* Cr2MnPt3Ni2 in No. 65: PET-OMat-S (machine-learned potential) (remark: not the ground state) VRH shear modulus G 94.61 GPa, VRH Young's modulus 235.3 GPa, polycrystalline Poisson's ratio ν (Hill average) 0.244, vL (polycrystal) 4.586 km/s, vt (polycrystal) 2.670 km/s, θD from elastic constants 370.6 K
* WO3 in No. 221, biaxial ε∥ = -0.75%, (110) plane: PBE E_strain 2.147 meV atom⁻¹, avg. in-plane stress (+ = tension) -3.328 GPa
* ordered Hf0.5Ti0.5W2 in No. 216: PBE density of states N(E) averaged over approximately EF ± 0.2 eV 0.428 states/eV per atom
* ZnMnSeTe in No. 166, antiferromagnetic order between adjacent (0001) planes: LDA average volume per atom 19.2 Å3/atom